Crystal	Case	Functional	Remark	Result
amorphous InGaZnO4	Zn atom (bonded to 4 O; 2.62 Å from the defect) at interstitial H (charge +1; as a hydroxyl; nearest metals Ga at 2.5 Å, Zn at 2.6 Å, Zn at 2.7 Å, In at 2.7 Å and Zn at 3.1 Å)	LAK on r2SCAN geometries	such values missed their lab check; a learned potential made the glass	nuclear quadrupole coupling constant C_Q of ⁶⁷Zn 30.5 MHz
rutile TiO2 with 1 Ti replaced by Y and 1 by Sb in a supercell of 8 formula units	lowest-energy configuration found, zero stress, space group C2/m, axes of the ideal rutile cell with a ≤ b	PBEsol on r2SCAN+rVV10 geometries	not checked against measurements	average BEC of Ti along a 5.60 e; mean Born charge of titanium in the b direction 5.60 e; ⟨Z*cc⟩ of Ti 6.46 e; average BEC of Sb along a 5.42 e; mean Born charge of antimony in the b direction 5.42 e; ⟨Z*cc⟩ of Sb 5.38 e